Within r²SCAN, Ti4NiAg4 (space group I4/mmm) is found to have a shear elastic modulus of 43 GPa and a tensile modulus of 114 GPa. Within r²SCAN, AgAuAl2O4(1 1 -1) (space group P2/m) is found to have an E_vac − E_VBM of 5.17 eV.